compound & symmetry & method & colour CIELAB (L*) & colour CIELAB (a*) & colour CIELAB (b*) & colour CIELAB (C*) \\
\hline
MgNiRh$_{2}$ & I$\bar{4}$m2 & r2SCAN & 86 & -1 & 1 & 1 \\
Y6GeS5 & C2/m & r2SCAN & 51 & -4 & -7 & 8 \\
SrLaCo$_{2}$Si$_{2}$ & P4mm & r2SCAN & 73 & 5 & 8 & 9 \\
Ca$_{3}$Pd$_{3}$Zn$_{2}$ & Cmcm & r2SCAN & 82 & -1 & 11 & 11 \\
Y$_{2}$Au$_{3}$Al$_{4}$Si$_{2}$ & Cmmm & r2SCAN & 75 & 4 & 5 & 6 \\
TiTa$_{3}$Cr$_{8}$ & P3m1 & r2SCAN & 83 & -1 & -2 & 2 \\
NbVW$_{14}$ & Cmmm & r2SCAN & 79 & 1 & 3 & 3 \\
Ce$_{2}$MnN$_{3}$ & Immm & r2SCAN & 69 & -1 & 2 & 2 \\
La$_{2}$IrAgZn & P2$_{1}$/m & r2SCAN & 76 & 2 & 4 & 4 \\
Ca$_{2}$Au$_{15}$Sb$_{2}$ & R$\bar{3}$m & r2SCAN & 82 & 2 & 7 & 7 \\
SrPd$_{4}$CuSb$_{2}$ & R$\bar{3}$m & r2SCAN & 79 & -5 & 9 & 10 \\
GeI$_{3}$Br$_{4}$ & Amm2 & r2SCAN+rVV10 & 50 & 15 & -9 & 17 \\
Ba$_{2}$Pt$_{4}$Ga$_{3}$Ge & P$\bar{4}$m2 & r2SCAN & 83 & -3 & 18 & 18 \\
CaIrGe & P4/nmm & r2SCAN & 74 & -3 & 10 & 11 \\
Hf2TaNi9 & P4/mmm & r2SCAN & 83 & -1 & 2 & 2 \\
ZrNbMn$_{2}$ & P4/mmm & r2SCAN & 76 & 1 & 4 & 4 \\